DFT results

## Be₂GeSiN₄ (space group #82)
HSE06 results
theoretical least direct gap: 4.83 eV

## (101̄)-oriented ScIn₃N₄ surface (space group #8)
r2SCAN results
surface energy: 1.50 J/m²

## InSbS₃ (space group #62)
a model fitted to full electron-phonon transport (PBEsol, on bands fitted to HSE06's, with spin-orbit coupling) results
peak power factor with holes: 8.6 μW/(cm K²)

## Li₃SbO₄ (space group #13)
r²SCANh, of the electrons alone, at long wavelengths results
birefringence: 0.102
refractive index: 1.782

## Dy3CuSiS7 (space group P63)
r²SCAN+rVV10 results
remark: 4f moments left out
magnetic moment: 0.00 μB per atom

## Mn₆AlGe (space group #123)
r2SCAN results
theoretical band gap: 0.00 eV

## VB₂O₄ (space group #14)
r²SCAN+U+rVV10 results
volume: 8.3 Å³ per atom

## (203̄)-oriented Na₂Mg₂O₃ surface (space group #14)
r2SCAN results
surface energy: 1.04 J/m²